Simulation summary

[DFT-r2SCAN] Sc5In (Amm2): nearest neighbours (Sc–In) = 3.16 Å, nearest neighbours (Sc–Sc) = 3.17 Å
[r2SCAN+U+rVV10] cadmium vanadium iodide (CdVI₄) (C2/m): electron mass within layers = 0.47 m_e, electron density of states mass = 1.2 m_e, effective density of conduction states at 300 K = 3.3e+19 per cm³, distance to the next conduction band of its spin = 0.68 eV, hole mass = 2.3 m_e, hole mass within layers = 1.7 m_e
[DFT-r2SCAN] Bi₃O₄F (P2/c): energy of formation = -1.52 eV/atom
[DFT-r2SCAN] ScRh3Ga2 (Cmmm): bulk modulus = 188 GPa
[r2SCAN+rVV10] La5Zn2O2 (Ima2): nearest neighbours (La–O) = 2.29 Å, nearest neighbours (La–Zn) = 2.98 Å
[DFT-r2SCAN] strontium germanide (Sr₃Ge₄) (Immm): permittivity at 633 nm (ε1) = 6.5, permittivity at 633 nm (ε2) = 7.6
[DFT-r2SCAN] intermetallic Co₂Ni₃Ir (Cmmm): reflectance (450 nm) = 65 %, reflectance (550 nm) = 65 %, reflectance (633 nm) = 66 %, reflectance (650 nm) = 67 %
[r2SCAN+U] calcium lanthanum molybdenum oxide (CaLaMo₂O₆) (Pm): volume = 12.8 Å³/atom
[DFT-r2SCAN] CaMg14Ga (Amm2): nearest neighbours (Mg–Ga) = 3.01 Å, nearest neighbours (Mg–Mg) = 3.07 Å, nearest neighbours (Ca–Ga) = 3.16 Å
[DFT-r2SCAN] intermetallic Ti₅MnSn₃ (P6₃/mcm), Mössbauer signal from 119Sn nuclei: isomer shift against CaSnO3 or SnO2 (Sn) = 1.72 mm/s, quadrupole splitting (Sn) = 1.15 mm/s, field gradient Vzz (Sn) = -13.6 ×10²¹ V/m²
[r2SCAN+U] francium sodium neptunium chloride (Fr₂NaNpCl₆) (Fm3̄m): sizes of spin moments (with spin-orbit coupling, Np) = 3.56 μB, net spin moment (with spin-orbit coupling) = 3.88 μB per formula unit
[r2SCAN+rVV10] GeSe₂ (Ibam) (remark: elastically unstable): elastic constant (C11) = 15.6 GPa, elastic constant (C12) = 10.6 GPa, elastic constant (C13) = -0.8 GPa, elastic constant (C22) = 15.5 GPa, elastic constant (C23) = 5.0 GPa, elastic constant (C33) = 103 GPa